Simulation summary

crystal	system	theory	remark	result
gaseous SnHEt2	name: diethylhydridotin	ωB97M-V without VV10//ωB97X-D3(BJ)	-	μ 0.82 D
gaseous IrH(EtCp)(NH2)	-	ωB97X-D3(BJ)	-	dipole moment μ 2.34 D
gaseous HSCH2CH2SH	name: 1,2-ethanedithiol	ωB97M-V without VV10//ωB97X-D3(BJ)	-	μ 1.15 D
gaseous RuHF	name: fluorohydridoruthenium	ωB97M-V without VV10//ωB97X-D3(BJ)	a ground state's spin is unsure	μ 1.59 D
pair of neutral Rh and Xe atoms in vacuum	most stable electronic state found, plus sign indicates excess positive charge on the Xe side	scalar-relativistic r2SCAN	-	permanent dipole moment (PDM) at R = 0.8 Å 2.33 D; permanent dipole moment (PDM) at R = 0.9 Å -3.44 D; permanent dipole moment (PDM) at R = 1 Å 1.79 D; permanent dipole moment (PDM) at R = 1.1 Å 1.15 D; permanent dipole moment (PDM) at R = 1.2 Å 0.13 D; permanent dipole moment (PDM) at R = 1.3 Å -0.39 D
gaseous Hf(SiMe3)(OMe)3	name: trimethoxo(trimethylsilyl)hafnium	ωB97M-V without VV10//ωB97X-D3(BJ)	-	μ 2.71 D
gaseous Si(CH3)2(OC6H5)(N(CH3)2)	-	ωB97X-D3(BJ)	-	dipole moment μ 1.40 D
an isolated pair of neutral K and Sc atoms	lowest electronic state found, positive if the Sc end is positive	scalar-relativistic r2SCAN	-	permanent dipole moment (PDM) at R = 0.5 Å 0.96 D; permanent dipole moment (PDM) at R = 0.6 Å 0.05 D; permanent dipole moment (PDM) at R = 0.7 Å 0.34 D; permanent dipole moment (PDM) at R = 0.8 Å 0.63 D; permanent dipole moment (PDM) at R = 0.9 Å 0.71 D; permanent dipole moment (PDM) at R = 1 Å 0.48 D
pair of neutral Fe and Se atoms in vacuum	most stable electronic state found, plus sign indicates excess positive charge on the Se side	scalar-relativistic r2SCAN	-	permanent dipole moment (PDM) at R = 0.6 Å 2.55 D; permanent dipole moment (PDM) at R = 0.7 Å 1.45 D; permanent dipole moment (PDM) at R = 0.8 Å -0.79 D; permanent dipole moment (PDM) at R = 0.9 Å -0.49 D; permanent dipole moment (PDM) at R = 1 Å -0.14 D; permanent dipole moment (PDM) at R = 1.1 Å 0.87 D
gaseous Al(triaz)3	triaz: 1,3-diisopropyltriazenido	PBE0-D3(BJ)	-	electric dipole moment 0.14 D; HOMO eigenvalue -6.02 eV; calculated energy difference between the LUMO and the HOMO 5.47 eV; zero-point energy (ZPE) 1620.0 kJ mol⁻¹; molar entropy under standard conditions of pressure, 298 K 866 J/(mol K); harmonic vibrational frequency of the most intense IR band 1440 cm⁻¹
pair of neutral Zn and Sb atoms in vacuum	most stable electronic state found, plus sign indicates excess positive charge on the Sb side	scalar-relativistic r2SCAN	-	permanent dipole moment (PDM) at R = 0.7 Å -3.27 D; permanent dipole moment (PDM) at R = 0.8 Å -1.23 D; permanent dipole moment (PDM) at R = 0.9 Å -0.36 D; permanent dipole moment (PDM) at R = 1 Å -0.13 D; permanent dipole moment (PDM) at R = 1.1 Å -0.13 D; permanent dipole moment (PDM) at R = 1.2 Å 0.01 D
an isolated pair of neutral Ne and Co atoms	lowest electronic state found, positive if the Co end is positive	scalar-relativistic r2SCAN	-	permanent dipole moment (PDM) at R = 1.6 Å -2.79 D; permanent dipole moment (PDM) at R = 1.8 Å -2.28 D; permanent dipole moment (PDM) at R = 2 Å -1.81 D; permanent dipole moment (PDM) at R = 2.2 Å -1.39 D; permanent dipole moment (PDM) at R = 2.4 Å -1.03 D; permanent dipole moment (PDM) at R = 2.6 Å -0.74 D
gaseous TaCl4(acac)	name: (acetylacetonato)tetrachlorotantalum	ωB97M-V without VV10//ωB97X-D3(BJ)	-	μ 6.94 D
gaseous Ni(CO)2(PF3)	name: dicarbonyl(trifluorophosphine)nickel	ωB97M-V without VV10//ωB97X-D3(BJ)	-	μ 0.65 D
gaseous Ge(NH2)3	name: triamidogermanium	ωB97M-V without VV10//ωB97X-D3(BJ)	-	μ 1.64 D
gaseous Ir(CO)4	name: tetracarbonyliridium	ωB97M-V without VV10//ωB97X-D3(BJ)	-	μ 0.00 D
gaseous Hf(OH)	-	PBE0-D3(BJ)	spin-orbit coupling is treated only roughly	electric dipole moment 1.02 D; HOMO eigenvalue -4.40 eV; calculated energy difference between the LUMO and the HOMO 3.01 eV; zero-point energy (ZPE) 30.4 kJ mol⁻¹; molar entropy under standard conditions of pressure, 298 K 265 J/(mol K); harmonic vibrational frequency of the most intense IR band 4003 cm⁻¹
gaseous Nd(C12H22NO2)3 (C12H22NO2 has SMILES CCC(C=C([O-])C(C)(C)C)=NCCOC)	from the crystal with space group P-1, 2 formula units per primitive cell	rev-vdW-DF2	-	dipole moment μ 2.22 D; mean Nd-O bond length 2.493 Å; mean Nd-N bond length 2.582 Å
gaseous InF3(NHMe2)	-	PBE0-D3(BJ)	-	electric dipole moment 6.42 D; HOMO eigenvalue -9.40 eV; calculated energy difference between the LUMO and the HOMO 7.74 eV; zero-point energy (ZPE) 265.3 kJ mol⁻¹; molar entropy under standard conditions of pressure, 298 K 429 J/(mol K); harmonic vibrational frequency of the most intense IR band 591 cm⁻¹
gaseous Nb(O)H2	name: dihydridooxoniobium	ωB97M-V without VV10//ωB97X-D3(BJ)	-	μ 3.96 D
gaseous BF	name: boron monofluoride	ωB97M-V without VV10//ωB97X-D3(BJ)	-	μ 0.91 D; isotropic static electronic polarizability 3.04 Å^3
pair of neutral Ca and Se atoms in vacuum	most stable electronic state found, plus sign indicates excess positive charge on the Se side	scalar-relativistic r2SCAN	-	permanent dipole moment (PDM) at R = 2 Å -7.78 D; permanent dipole moment (PDM) at R = 2.2 Å -9.17 D
gaseous Mn(EtCp)	name: (ethylcyclopentadienyl)manganese	ωB97M-V without VV10//ωB97X-D3(BJ)	-	μ 0.53 D
pair of neutral Ca and Sn atoms in vacuum	most stable electronic state found, plus sign indicates excess positive charge on the Sn side	scalar-relativistic r2SCAN	-	permanent dipole moment (PDM) at R = 0.25 Å 1.98 D; permanent dipole moment (PDM) at R = 0.3 Å 3.58 D; permanent dipole moment (PDM) at R = 0.35 Å 2.07 D; permanent dipole moment (PDM) at R = 0.4 Å -3.09 D; permanent dipole moment (PDM) at R = 0.45 Å -3.41 D; permanent dipole moment (PDM) at R = 0.5 Å -3.45 D
gaseous GeCl4(OH2)	-	PBE0-D3(BJ)	-	electric dipole moment 1.80 D; HOMO eigenvalue -9.15 eV; calculated energy difference between the LUMO and the HOMO 6.73 eV; zero-point energy (ZPE) 74.9 kJ mol⁻¹; molar entropy under standard conditions of pressure, 298 K 453 J/(mol K); harmonic vibrational frequency of the most intense IR band 150 cm⁻¹
gaseous CH2CH2OH	-	ωB97X-D3(BJ)	-	dipole moment μ 1.68 D
gaseous IrH(CH2CHCH2)(NH2)(CO)2	-	ωB97X-D3(BJ)	a species has a lower, rearranged form	dipole moment μ 1.64 D
gaseous Ti(SiCl3)CpCl2	-	ωB97X-D3(BJ)	-	dipole moment μ 5.39 D
gaseous Si(allyl)H3	-	PBE0-D3(BJ)	-	electric dipole moment 0.57 D; HOMO eigenvalue -7.21 eV; calculated energy difference between the LUMO and the HOMO 7.03 eV; zero-point energy (ZPE) 249.1 kJ mol⁻¹; molar entropy under standard conditions of pressure, 298 K 323 J/(mol K); harmonic vibrational frequency of the most intense IR band 2211 cm⁻¹
gaseous Sn(CH2Ph)Cl3	name: (benzyl)trichlorotin	ωB97M-V without VV10//ωB97X-D3(BJ)	-	μ 3.39 D
gaseous Rh(Me-amd)	name: (N,N'-dimethylacetamidinato)rhodium	ωB97M-V without VV10//ωB97X-D3(BJ)	a ground state's spin is unsure	μ 1.42 D
gaseous triplet CuH(SiH3)Cl	-	ωB97X-D3(BJ)	a species has a lower, rearranged form; a species is a high-lying triplet, not what would really form	dipole moment μ 3.44 D